Simulation summary

[HSE06] LiH3N3C3O3Cl (R3m), neutral H vacancy, 28-atom cell: mean outward relaxation of the nearest neighbours around the defect = -0.401 Å, largest displacement of a host atom = 0.406 Å
[PBEsol] tetragonal Cu8 In1 (I4/mmm), (100) slab, thickness t = 7.8 Å (remark: doubtful): E_vac − E_F = 4.57 eV
[r2SCAN-L] cubic Ni1 Sn2 (Fm-3m), neutral Ni interstitial, supercell of 24 atoms: electronic density of states near the Fermi level (within about 0.4 eV) = 0.428 states/eV per atom
[LDA] hexagonal Bi3 Ca5 (P6_3/mcm), neutral missing Bi atom, Ca-rich environment, 32 atoms per supercell (remark: doubtful: it includes the strain energy of another functional's geometry): formation energy = 1.02 eV
[r2SCAN+rVV10] Ca3IrNi6B2 (C2/m), Ga substituting for B, 1 in 6 (remark: doubtful: it includes the strain energy of another functional's geometry): substitution energy E_sub = 1.25 eV
[PBEsol] trigonal silicon carbide (P3m1), Li dopant on a Si site (site 5 of 5), 1 out of 35: total magnetic moment per cell = 3 μB, maximum site-projected spin moment = 0.330 μB
[BEEF-vdW] In2GaTe2Se (C2), I substituting for Se, 1 in 5: electronic density of states near the Fermi level (within about 0.4 eV) = 0.398 states/eV per atom
[r2SCAN] trigonal Ag2 Ga1 Mg6 (P-3m1), neutral missing Ag atom, supercell of 36 atoms: electronic density of states near the Fermi level (within about 0.4 eV) = 0.288 states/eV per atom
[PBEsol] cubic Cl6 Li1 Lu1 Rb2 (Fm-3m), S dopant on a Cl site, 1 out of 24: total magnetic moment per cell = 1 μB, maximum site-projected spin moment = 0.590 μB
[PBEsol] trigonal Ag7 Cu2 (P-3m1), Pb dopant on an Ag site (site 2 of 4), 1 out of 28: electronic density of states near the Fermi level (within about 0.4 eV) = 0.293 states/eV per atom
[PBEsol] orthorhombic lanthanum cuprate (Cmce): electronic density of states near the Fermi level (within about 0.4 eV) = 0.154 states/eV per atom
[HSE06] BaRh2Sn (P63/mmc), (10-10) surface, 3.9 Å film: calculated band gap E_g = 0.00 eV
[r2SCAN] cubic Ir1 Mg2 Nb1 (F-43m), (110) slab, thickness t = 13.5 Å: specific surface energy = 1.73 J m⁻²
[LDA] tetragonal As1 Ge1 Nb1 (P4/nmm), (100) slab, thickness t = 5.3 Å (remark: doubtful: it includes the strain energy of another functional's geometry): specific surface energy = 1.97 J m⁻²
[SOGGA] Rb2SiH5F (I4mm), neutral Rb vacancy, 36-atom cell, from the pure elements: formation energy = 3.38 eV
[HSE06] tetragonal Ba1 La2 O5 Pd1 (P4/mbm), Fe dopant on a Pd site, 1 out of 4: substitution energy E_sub = -1.34 eV
[r2SCAN] monoclinic ordered Ba0.125Ca0.875Pb2 (Pm): Ba–neighbour distance averaged over the 9 closest atoms = 3.575 Å, Ca–neighbour distance averaged over the 9 closest atoms = 3.464 Å
[PET-OMat-S (machine-learned potential)] monoclinic Al6 Nb1 Ti1 (C2/m), (010) slab, thickness t = 3.8 Å: specific surface energy = 1.74 J m⁻²
[r2SCAN] cubic Au1 In2 (Fm-3m), Ag dopant on an In site, 6.25% Ag-doped: unit cell dimension a = 6.549 Å, avg. dopant–NN distance (4 neighbors) = 2.877 Å, volumetric strain based on volume per atom = -0.767 %
[r2SCAN+SOC] tetragonal Ge2 La1 Pt1 Rh1 (P4/nmm), (100) slab, thickness t = 6.4 Å: specific surface energy = 1.38 J m⁻²
[r2SCAN+D3(BJ)-ATM] monoclinic Cl1 Cu1 Se2 (P2_1/c), freestanding sheet, thickness of 2 layers: electron band mass = 1.13 mₑ
[PET-OMat-S (machine-learned potential)] tetragonal Ag2 Be1 S4 Sn1 (I-42m): C44 = 30.05 GPa, Poisson's ratio (Hill) = 0.324, longitudinal sound speed in the polycrystalline material = 4.469 km s⁻¹, aggregate shear-wave velocity V_S = 2.281 km s⁻¹, elastic Debye temperature θ_D = 273.5 K
[PBEsol] La3PtTe2, (100) film, about 9 Å thick (on the ordered crystal's own axes): unit cell dimension a = 4.464 Å, length of lattice vector b = 18.60 Å, average nearest-neighbor distance = 2.966 Å, out-of-plane distance between the outermost atoms = 7.401 Å
[HISS] tetragonal Pt1 Te1 (P4_2/mmc), (101) slab, thickness t = 10.2 Å: CBM depth below vacuum = 4.76 eV